1. polar orthorhombic (Pca21) Hf0.75Zr0.25O2 with Ge on 6.25% of the cation sites, stress-free, one quasi-random Hf23Zr7Ge2O64 cell: PBEsol (remark: not checked against measurements) mean optical permittivity 5.19